Calculated properties

Formula & Space group & Case & Functional & Remark & Result \\
\hline
monoclinic hafnium oxide & No. 14 & Si incorporated on the Hf sublattice complexed with Mg incorporated on the Hf sublattice & PBE0 & some electrons of Mg_Hf–Si_Hf(-3) may be the host's own & transition level above valence band (-2/-3) 5.41 eV \\
Ca4Ru2O9 & P21/c & (100) surface, ending in half a plane of Ca over O and Ca & r2SCAN & - & filled surface states above valence top 0.16 eV; empty surface states below conduction bottom 0.15 eV; tensile surface stress averaged over directions 0.6 N/m \\
Al₅As₃S₃ & No. 25 & excess electron self-trapped as a small polaron & r2SCAN & no self-trapped carrier was found & trapping energy 0.00 eV \\
mercury(II) hydroxide nitrate (Hg(NO₃)(OH)) & No. 14 & Hg self-interstitial & r²SCAN+rVV10 with HSE06 band edges & further charges may be stable & transition level above valence band (+2/0) 2.06 eV; transition level below conduction band (+2/0) 1.72 eV \\
BaNbF₇ & No. 11 & (10-1)-oriented surface, terminated by F over 2 F, F, Nb, Ba and 2 F & r2SCAN & - & surface energy 0.38 J/m² \\
altaite (lead telluride) & - & neutral Te vacancy defect, in the tellurium-rich limit & r²SCAN+rVV10 & - & formation energy 2.41 eV \\
Sc₆Sn₂C & No. 225 & (110)-oriented surface, terminated by a half-occupied layer of Sc over Sc₂Sn₂C & r2SCAN & - & tensile surface stress averaged over directions 1.1 N/m \\
Co₂Mn₃O₈ & No. 31 & (100)-oriented surface, terminated by Mn (out of MnO) over O (out of MnO) and O, from the bulk band edges & HSE06 & - & ionization energy 6.11 eV \\
Sr₂LaCu₂GaO₇ & No. 46 & (310)-oriented surface, terminated by Cu over Sr & r2SCAN & - & work function 3.54 eV \\
β-gallium oxide & No. 12 & Li at an interstitial site complexed with S incorporated on the O sublattice & HSE06 & S_O–Li_i(+5) may not be converged & net spin moment (charge +5) 0 μB \\
C2H8CoMoN2O4 & P21/c & - & r²SCAN+rVV10 & - & layer net moment 3 μB per formula unit; layer thickness between outermost nuclei 9.96 Å; layer spacing in the crystal 9.75 Å; shortest contact between layers 2.26 Å \\
La₆Pd₁₃Zn₄ & No. 229 & neutral Zn vacancy defect, in the zinc-rich limit & r2SCAN & - & formation energy 1.76 eV \\
zeta′-Au₅Sn & - & (0001)-oriented surface, terminated by Au₂Sn over 3 Au and, on the other side, terminated by 3 Au over Au₂Sn & r2SCAN & - & mean surface energy 0.74 J/m²; mean tensile surface stress averaged over directions 3.2 N/m \\
Ti6Al2N & P-3m1 & (10-11) surface, ending in 2 Ti over TiAl & r2SCAN & - & outer atoms move out from slab middle (Ti) -0.12 Å \\
La5N4F & Immm & (001) surface, ending in half a plane of LaF over N & r2SCAN & - & work function 2.10 eV \\
LaGe₅ & No. 71 & (011)-oriented surface, terminated by Ge over Ge and Ge & r2SCAN & - & work function 4.54 eV \\
NaErO₂ & No. 15 & C incorporated on the O sublattice, 8f site at (0.21, 0.44, 0.21), most favorable growth conditions for the defect & r²SCAN with HSE06 band edges & - & formation energy with Fermi level in mid gap 4.10 eV \\
stillwellite-type calcium borophosphate & - & (01-12)-oriented surface, terminated by BO₂ over O & r2SCAN & - & surface energy 0.94 J/m² \\
Ag2ZnSnS4 & I-42m & Zn on Ag's site, in the growth that favours it most & r²SCAN with HSE06 band edges & further charges may be stable & formation energy with Fermi level at valence band top (charge +1) -0.29 eV \\
Ba₅Bi₃ & No. 193 & (10-11)-oriented surface, terminated by a half-occupied layer of Ba over Bi, Ba, BaBi, Ba, Bi, 2 Ba and Bi & r²SCAN+rVV10 & - & surface energy 0.60 J/m² \\
V6C5 & P3112 & (0001) surface, ending in 2 C over 3 V & r2SCAN & - & work function 5.88 eV \\
SrMg₄Ag₂ & No. 136 & (211)-oriented surface, terminated by Mg over MgAg & r2SCAN & - & surface energy 0.77 J/m² \\
Ca5ZnO6 & C2/m & Zn vacancy & r²SCAN with HSE06 band edges & - & emission width at 300 K (electron capture at charge -1) 0.59 eV \\
La₂Zn₂O₅ & No. 62 & N incorporated on the O sublattice, 4c lattice site at (0.4, 0.25, 0.88) in reduced coordinates & r²SCAN with HSE06 band edges & further charges may be stable & zero phonon line (electron capture at charge 0) 3.09 eV; relaxation energy (electron capture at charge 0) 0.74 eV; mean phonon energy (electron capture at charge 0) 51 meV; lower bound on the Huang Rhys factor (electron capture at charge 0) 14.6; classical barrier to nonradiative capture (electron capture at charge 0) 1.85 eV; emission peak if radiative (electron capture at charge 0) 2.35 eV \\
Ag₂CuSbS₄ & No. 121 & (001)-oriented surface, terminated by a half-occupied layer of Ag over 2 S & r2SCAN & - & tensile surface stress averaged over directions -0.4 N/m \\
γ-tantalum oxynitride & - & W incorporated on the Ta sublattice, atomic position 4i: 0.19, 0, 0.8 & r²SCAN with HSE06 band edges & - & unpaired electrons (charge +1) 0.00; unpaired electrons (charge 0) 1; unpaired electrons (charge -1) 0.00 \\
AuCrS₂ & No. 166 & (01-15)-oriented surface, terminated by a half-occupied layer of Au over S, from the bulk band edges & r2SCAN & - & electron affinity 4.54 eV \\
potassium cuprate(III) (KCuO₂) & No. 63 & (110)-oriented surface, terminated by K over 2 O & r2SCAN & - & surface energy 0.23 J/m² \\
LaFe2Al8 & Pbam & (110) surface, ending in 2 Al (out of 3 Al) over Al and, on the other side, ending in Al over Al (out of 3 Al) and Al & r2SCAN & - & mean surface energy 1.57 J/m²; mean tensile surface stress averaged over directions 1.1 N/m \\
NdZnAsO & No. 129 & (102)-oriented surface, terminated by ZnO over As & r2SCAN & 4f levels left out & calculated gap at face 0.96 eV \\
GaSe₂ & No. 1 & I incorporated on the Se sublattice, under growth conditions most conducive to the defect, on the 1a site at (0.4, 0.49, 0.43) & r²SCAN+rVV10 with HSE06 band edges & - & formation energy with Fermi level at valence band top (charge +1) 1.08 eV; formation energy with Fermi level at valence band top (charge 0) 1.70 eV; formation energy with Fermi level at valence band top (charge -1) 2.85 eV \\
BiInTeS₂ & No. 11 & S vacancy defect, Wyckoff 2e, x = 0.9, y = 0.25, z = 0.57 & r²SCAN+rVV10 with HSE06 band edges & further charges may be stable & transition level above valence band (+2/0) 1.15 eV; transition level below conduction band (+2/0) 0.46 eV \\